Task: estimate the HSE result for Au on Si's site in diamond cubic Si in Fd-3m (charge 0, spin 1/2, about C1 symmetry, nucleus: Si with 3 Si at 2.33 to 2.36 Å and 1 Au at 2.44 Å, with the most spin) (remark: not the lowest state that a search found; the ground state is unsure; the isotropic part lacks core polarization).
Answer: principal ²⁹Si hyperfine value (smallest in size) -72.2 MHz, principal ²⁹Si hyperfine value (middle in size) -73.0 MHz and principal ²⁹Si hyperfine value (largest in size) -153 MHz